{"compound": "G-phase Al₁₂Mn", "system": "substitutional tantalum impurity at the manganese site (Ta_{Mn}), 1 in 4", "method": "DFT (r2SCAN)", "ΔE_sub [eV]": 0.2}
{"compound": "tetragonal Ni₅CoFe₆", "space_group": "P4/mmm, tetragonal", "system": "substitutional iridium impurity at the cobalt site (Ir_{Co}), 1 in 4", "method": "DFT (PBEsol)", "ΔE_sub [eV]": 0.0}